Calculated properties

## ZnSnP2(100) on cubic CdS(100), lattice match 2
r2SCAN+rVV10 results
shortest distance across: 2.39 Å

## MgAl2O4(110) on BP(110)
r2SCAN+rVV10 results
work of separation: 1.57 J/m²
shortest distance across: 1.45 Å
interface dipole: -1.37 eV

## Ir(111) on top of Si-terminated La2SiO5(010)
r2SCAN+rVV10 results
spacing: 2.08 Å

## Fd-3m LaPt2(111) on R-3 MgPdF6(01-12)
r2SCAN+rVV10 results
shortest distance across: 2.14 Å

## R-3m Al4C3(0001) on I41/amd ZrSiO4(100)
r2SCAN+rVV10 results
work of separation: 1.02 J/m²
shortest distance across: 1.88 Å
interface dipole: 0.22 eV

## Ni(111) on top of Sr-terminated SrHfO3(101)
r2SCAN+rVV10 results
spacing: 2.45 Å

## chlorine at an interfacial interstitial position in the TiN(001)/Si(001) contact, 1.35×10¹⁴ per cm²
HSE06 results
remark: the contact is strongly strained; a lone dopant may differ; an idealized interface; the same calculation in r2SCAN failed its lab check
energy relative to the main interface site (as an interstitial, in the interior of Si): 3.42 eV
energy relative to the main interface site (in place of Si, in the first atomic layer of Si): 0.05 eV
energy relative to the main interface site (as an interstitial, in the interface): 0.00 eV
energy relative to the main interface site (as an interstitial, in the interior of TiN): 10.29 eV

## LaOS(201)/GaSb(110) interface
r2SCAN+rVV10 with HSE06 band edges results
valence offset (film less substrate): -1.30 eV
conduction offset (film less substrate): 0.60 eV